Simulation summary

Calculations on Sr3ZnMg3Si2 (P-62m) with DFT (r2SCAN) yield a resistivity at 300 K of 72.6 μΩ cm.
Calculations on B27-TiB with r²SCAN+D3(BJ) yield a density of states within about 0.4 eV of the Fermi level of 0.484 states/eV per atom.
With HSE06+BSE, we obtain for YCdRbBr₅Cl (P1) (uniaxial [001] strain of +2%, laterally clamped) a binding energy of the lowest direct exciton of 1.002 eV, an energy of the lowest bright exciton of 3.657 eV and a refractive index at 589 nm with excitons of 1.937.
Calculations on Ti4InAl (P-6m2) with DFT-PBEsol yield a formation energy of -0.23 eV per atom.
With DFT-PBEsol, we obtain for InAl4P4Sb (R3m) an elastic Debye temperature of 391.5 K.
With DFT (r2SCAN), we obtain for AlFeO₄ (P2₁/c) (keeping the RuAlO₄ lattice) a net magnetic moment of 0.51 μB per atom.
With DFT (r2SCAN), we obtain for Hg₂Zn₃PbS₅Se (Cm) a volume of 23.7 Å³ per atom.
Calculations on Cu₂RuZr (P4/mmm) with DFT-PBEsol yield a resistivity at 300 K of 13.3 μΩ cm.
With DFT-PBEsol, we obtain for ordered Hg₀.₂₅Cd₀.₇₅Se (P-43m) (keeping the HgZn₃Se₄ lattice) a lowest optical phonon at the zone centre (negative if imaginary) of -43.42 cm⁻¹.
With MACE-MPA-0 (machine-learned potential), we obtain for VO (P4/nmm) ([100], [001] shear strain component = +2.25%) (remark: doubtful: it relaxed to a cell whose proportions differ from the given one's by over 8%) an energy relative to the unstrained cell of 0.927 meV/atom and a shear stress of 1.214 GPa.
Calculations on CdNi₂Sc₃ (P4/mmm) with BLYP yield a density of states within about 0.2 eV of the Fermi level of 0.763 states/eV per atom.
With hybrid DFT (HSE06), we obtain for paramontroseite VO₂ ((001) in-plane biaxial strain of +1%) a largest spin moment on one atom of 0.893 μB, an energy relative to the unstrained cell of 1.902 meV/atom and a mean in-plane stress, positive in tension of 2.937 GPa.
Calculations on PtSrBaO₃ (C2/m) with r²SCAN+rVV10 yield a formation energy of -2.28 eV per atom.
Calculations on Al₃RhRu₄Ti₂ (P4mm) with PET-OMat-S (machine-learned potential) yield a shear modulus (Hill average) of 99.56 GPa, a Young's modulus (Hill average) of 255.6 GPa, an elastic constant C11 of 339.0 GPa, an elastic constant C12 of 128.3 GPa, an elastic constant C13 of 121.0 GPa and an elastic constant C33 of 352.4 GPa.
With DFT (r2SCAN), we obtain for GaSnAgF₆ (P312) (at a pressure of 15 GPa) (remark: without LO-TO splitting) a highest zone-center phonon frequency of 576 cm⁻¹.
Calculations on TlPbGaBr6 (P3) with DFT-PBEsol yield a static dielectric constant of 14.7.
With hybrid DFT (HSE06), we obtain for Hg₃MgSeTe₃ (R3m) (remark: doubtful: the gap is so narrow that the bands may be inverted) a hole mass (harmonic mean over directions) of 0.062 m_e.
Calculations on SrInZn2Ga (Imm2) with r²SCAN+SOC yield a formation energy of -0.39 eV per atom.
With HISS, we obtain for Zn₄Pt₃Pd (P4/mmm) (keeping the PdAu₃Zn₄ lattice) a theoretical band gap of 0.00 eV.
With hybrid DFT (HSE06), we obtain for ordered AlSb₀.₂₅As₀.₇₅ (Pm-3m) a density of states within about 0.4 eV of the Fermi level of 0.345 states/eV per atom and a highest zone-centre vibration of the computed cell of 301.9 cm⁻¹.
Calculations on Zn₃Zr₂Si (Pmm2) with SevenNet-0 (machine-learned potential) yield a formation energy of -0.42 eV per atom.
With optB88-vdW, we obtain for HfScGe₄ (Pm) a theoretical band gap of 0.00 eV.
With DFT-PBEsol, we obtain for ZnC₄H₄Se₂S₂ (C2) a mean electronic relative permittivity of 4.186 and a long-wavelength refractive index (mean over directions) of 2.046.
With DFT (r2SCAN), we obtain for Al₂GaIrSc₃Ge₂ (Amm2) a resistivity at 300 K of 42.3 μΩ cm.